{"compound": "SrAsH", "space_group": "R3m", "system": "neutral H interstitial, 36-atom cell, from the pure elements", "method": "r2SCAN", "formation energy [eV]": 1.3}
{"compound": "InTi₃S₆", "space_group": "P-3m1, #164", "system": "neutral Vac_Ti center (site 2 of 2), 30-atom host supercell, chemical potentials taken from the elemental phases", "method": "PET-OMat-S (machine-learned potential)", "remark": "doubtful: it includes the strain energy of another functional's geometry", "formation energy [eV]": 3.3}
{"compound": "MoWTaTi", "space_group": "F-43m, #216", "system": "neutral Mo_W center, 32-atom host supercell, chemical potentials taken from the elemental phases", "method": "PET-OMAD-S (machine-learned potential)", "formation energy [eV]": -0.2}
{"compound": "Ni₅CuTe₈", "space_group": "I-4m2, #119", "system": "neutral Nᵢ center, 28-atom host supercell, chemical potentials taken from the elemental phases", "method": "LDA", "remark": "doubtful: it includes the strain energy of another functional's geometry", "formation energy [eV]": 2.2}
{"compound": "Zn₃MgSeTe₃", "space_group": "R3m, #160", "system": "neutral Zn_Te center (site 3 of 3), 32-atom host supercell, chemical potentials taken from the elemental phases", "method": "PBEsol", "formation energy [eV]": 3.3}
{"compound": "Ag₂Au₉Pd", "space_group": "P4/mmm, #123", "system": "neutral Vac_Au center (site 3 of 4), 24-atom host supercell, chemical potentials taken from the elemental phases", "method": "r2SCAN", "formation energy [eV]": 0.6}
{"compound": "WNb₂TaSe₈", "space_group": "Imm2, #44", "system": "neutral W_Nb center, 24-atom host supercell, chemical potentials taken from the elemental phases", "method": "HSE06+D3(BJ)", "remark": "doubtful: it includes the strain energy of another functional's geometry", "formation energy [eV]": 1.0}
{"compound": "In3Ga5N8", "space_group": "Pm", "system": "neutral N vacancy (site 6 of 8), 32-atom cell, from the pure elements", "method": "PBEsol", "formation energy [eV]": 2.3}
{"compound": "Rh₃Ti₂Mg", "space_group": "P4/mmm, #123", "system": "neutral Ti_Rh center (next to 4 Mg, 6 Rh and 4 Ti), 24-atom host supercell, chemical potentials taken from the elemental phases", "method": "PBEsol", "formation energy [eV]": 2.3}
{"compound": "SnGa₂Y₅", "space_group": "Fmmm, #69", "system": "neutral Vac_Y center (14-fold site), 32-atom host supercell, chemical potentials taken from the elemental phases", "method": "PBEsol", "remark": "doubtful: it relaxed to a cell whose proportions differ from the given one's by over 8%", "formation energy [eV]": 1.6}
{"compound": "Cd₂Mg₂KAs₃", "space_group": "R-3m, #166", "system": "neutral Vac_As center (4-fold site), 32-atom host supercell, chemical potentials taken from the elemental phases", "method": "PBEsol", "formation energy [eV]": 2.0}
{"compound": "Sn₂Cu₄AgPd", "space_group": "Pm, #6", "system": "neutral Vac_Cu center (site 3 of 4), 32-atom host supercell, chemical potentials taken from the elemental phases", "method": "r2SCAN+SOC", "remark": "doubtful: it includes the strain energy of another functional's geometry", "formation energy [eV]": 0.3}